DFT results

| crystal | space group | system | theory | remark | result |
|---|---|---|---|---|---|
| AlWCO | P3m1 | - | DFT (PBE) | - | density of states within about 0.2 eV of the Fermi level 0.442 states/eV per atom; mean Fermi velocity 3.107 10⁵ m/s |
| NiTe | P63/mmc | on the lattice of PdTe | DFT (PBE) | doubtful | density of states within about 0.2 eV of the Fermi level 0.800 states/eV per atom |
| hcp Cd | - | - | DFT (r2SCAN) | - | density of states within about 0.2 eV of the Fermi level 0.203 states/eV per atom; mean Fermi velocity 15.04 10⁵ m/s |
| B2 AuZn | - | - | rev-vdW-DF2 | - | density of states within about 0.2 eV of the Fermi level 0.242 states/eV per atom; mean Fermi velocity 14.60 10⁵ m/s; Drude plasma energy (mean over directions) 9.419 eV; resistivity times mean free path, ρλ (mean over directions) 8.252 10⁻¹⁶ Ω m² |